4H-SiC in P63mc, As on Si's site next to a vacancy of Si, 4H polytype, charge -2, spin 1/2, on the quasi-cubic site of Si and the quasi-cubic site of Si, about C1 symmetry, nucleus: C with 4 Si at 1.88 to 1.90 Å, 2.91 Å from the atom with the most spin by HSE06 hybrid DFT → smallest-magnitude principal component of the carbon-13 HFC tensor 11.1 MHz, intermediate-magnitude principal value of the ¹³C hyperfine tensor 11.2 MHz, principal ¹³C hyperfine coupling constant of largest magnitude 27.6 MHz, core polarisation term of the ¹³C isotropic HFCC -5.72 MHz